ωB97M-V//r²SCAN+rVV10 run on α-cristobalite SiO₂(101) terminated by 4.9 non-geminal single silanol groups per nm², reaction O-H* + VO(OiPr)3 → O-VO(OiPr)2* + iPrOH (first ligand exchange), 1.63 nm² cell (remark: not checked against measurements) finished: adsorption energy before reaction (negative if bound) = -1.43 eV, reaction energy after desorption of the gaseous product, relative to the separated reactants = -0.67 eV, reaction energy from separated reactants to separated products, best site found = -0.71 eV, energy of reaction from isolated reactants to adsorbed products, before any product desorbs = -0.75 eV, energy required to desorb the gaseous product = 0.09 eV
r²SCAN+rVV10 run on Si₀.₅Ge₀.₅(100)-(2×1), with one H on each dimer atom, etch step (*Ge)2(*GeH)SiH + H2O(g) → (*Ge)2SiH(OH) + *GeH2 (H2O breaking the Si-Ge dimer bond), at a site where one Si atom starts bonded to H at 1.49, Ge at 2.38, Ge at 2.39, Ge at 2.44 Å, 1.22 nm² cell (remark: not checked against measurements; one random arrangement of the alloy) finished: adsorption energy before reaction (negative if bound) = -0.19 eV, energy change from the separated reactants to the product = -0.70 eV, lowest reaction energy found among the sites, separated reactants to product = -0.77 eV
ωB97M-V//r²SCAN+rVV10 run on β-Si3N4(0001) with 6.0 NH2 and 6.0 NH per nm², reaction N-H* + SiMe3Cl → N-SiMe2Cl* + CH4 (first ligand exchange), 1.50 nm² cell (remark: not checked against measurements) finished: adsorption energy before reaction (negative if bound) = -0.47 eV, reaction energy after desorption of the gaseous product, relative to the separated reactants = -1.08 eV, energy of reaction from isolated reactants to adsorbed products, before any product desorbs = -1.25 eV, energy required to desorb the gaseous product = 0.17 eV
HSE06-D3(BJ)//r²SCAN+rVV10 run on H-terminated Si(001)-(2×1) except at the reaction site, reaction Ge2H6(g) → GeH3* + GeH3* (dissociative adsorption) at the two atoms of one dimer (bare Si and bare Si), 2.36 nm² cell (remark: not checked against measurements) finished: adsorption energy before reaction (negative if bound) = -0.72 eV, energy change on going from the separated reactants to the product = -2.89 eV